Calculated properties

[RPBE] lone Cu adatom on the Bi-alloyed Al(111) surface, with Bi in 25% of top-layer sites (remark: the same calculation in r2SCAN+rVV10 missed its lab check on metal adatoms; a lower site may have been missed; the adatom is metastable, as it's lower once it enters or rearranges the surface; the adatom is partly embedded, or the surface buckles under it; the added element's arrangement is assumed): atomic adsorption energy with respect to the isolated atom (negative means binding) = -2.605 eV